Q: What does r²SCAN give for MgS3Ti (#15)?
A: The ΔE_f is -1.4 eV per atom.

Task: estimate the PET-OMat-S (machine-learned potential) result for InLa6Se8 (#225).
Answer: ΔE_f -1.8 eV per atom

Task: estimate the r²SCAN result for C2La2Mg (#139).
Answer: ΔE_f 0.0 eV per atom

Q: What does vdW-DF3-opt1 give for AgSbTe2 (#65)?
A: The ΔE_f is 0.0 eV per atom.
When AgSbTe2 (Fm-3m) is measured, the formation enthalpy is -44.5 kJ/mol (298 K, EMF).

Task: estimate the MACE-MPA-0 (machine-learned potential) result for ordered Si0.5Sn0.5 (#186).
Answer: ΔE_f 0.1 eV per atom

Q: What does WC give for ordered Cd0.6Mg0.4Se (#44) (remark: doubtful: it includes the strain energy of another functional's geometry)?
A: The ΔE_f is -0.8 eV per atom.

Task: estimate the PET-MAD-S 1.6 (machine-learned potential) result for BiTl3 (#194).
Answer: ΔE_f 0.0 eV per atom

Task: estimate the AM05 result for In3GaN2As2 (Cm) (remark: doubtful: it includes the strain energy of another functional's geometry).
Answer: ΔE_f 0.0 eV per atom

Q: What does GGA-PBEsol give for MoN2Ta (#164)?
A: The ΔE_f is -0.9 eV per atom.

Task: estimate the r2SCAN+rVV10 result for HfSSe5Ti2 (#156).
Answer: ΔE_f -1.4 eV per atom

Task: estimate the GGA-PBEsol result for Cd2PbSe4Zn (#6).
Answer: ΔE_f -0.5 eV per atom

Q: What does r²SCAN give for Mg4O5Sr (#12) (remark: doubtful: it includes the strain energy of another functional's geometry)?
A: The ΔE_f is -2.8 eV per atom.

Q: What does GGA-PBEsol give for CGe6Sn3 (#160)?
A: The ΔE_f is 0.4 eV per atom.

Q: What does MACE-MPA-0 (machine-learned potential) give for GaO3Sb (#160)?
A: The ΔE_f is -1.6 eV per atom.

Task: estimate the GGA-PBEsol result for ordered Mg0.5Zn0.5S (#156).
Answer: ΔE_f -1.1 eV per atom

Q: What does PET-OMat-S+D3(BJ) (machine-learned potential) give for Bi8S5SeTe6 (#6)?
A: The ΔE_f is -0.4 eV per atom.